| Crystal | Symmetry | Case | Theory | Remark | Result |
|---|---|---|---|---|---|
| orthorhombic Cu2GeSe3 | Imm2 | - | r2SCAN+rVV10 | - | incompressibility 71 GPa |
| double perovskite La2MnTiO6 | - | - | DFT-r2SCAN | - | incompressibility 160 GPa |
| wolframite InTaO4 | P2/c | - | DFT-HSE06 | - | calculated band-gap energy 5.37 eV |
| Ti4In2CO | P-3m1 | - | r2SCAN+rVV10 | - | incompressibility 141 GPa |
| Co2VSi | Fm-3m | - | r2SCAN, from the Fermi surface | - | directionally averaged Drude plasma energy 3.48 eV |
| SmErO3 | Pnma | - | r2SCAN+rVV10 | 4f moments left out | magnetic moment 0.00 μ_B/atom |
| Ag16Mg7ZnGe8O32 | I-4 | - | DFT-HSE06 | - | calculated band-gap energy 1.92 eV |
| AlB2-type ScZn2 | - | - | DFT-r2SCAN | - | calculated band-gap energy 0.00 eV |
| Na4Ge2Te5 | P-1 | (111) surface | r2SCAN+rVV10 | - | γ_surf 0.33 J/m2 |
| Ga4TiO8 | C2/m | - | DFT-r2SCAN | - | ΔHf -2.36 eV per atom |
| Nd4AsS3 | I4/mmm | - | r2SCAN+rVV10 | - | ΔHf -2.23 eV per atom |
| AgMg2InSe4 | Cm | Fe_i | r2SCAN+rVV10, against HSE06's band edges | - | donor CTL below the CB minimum 0.04 eV; ionization energy of the deepest defect level, measured from the nearer band edge 0.57 eV |
| K2Hf2O5 | Pnna | (111) surface | DFT-r2SCAN | perhaps lowered by a distortion | γ_surf 0.90 J/m2 |
| Ga3AlO6 | P-1 | P_i | r2SCAN, against HSE06's band edges | - | donor CTL below the CB minimum 1.22 eV; acceptor energy level EA measured from the top of the valence band 3.41 eV; ionization energy of the deepest defect level, measured from the nearer band edge 1.87 eV |
| ZrNb5C6 | C2/m | (131) surface | DFT-r2SCAN | - | γ_surf 1.59 J/m2 |
| KCuSe | P6_3/mmc | - | r2SCANh | - | magnetic moment 0.00 μ_B/atom |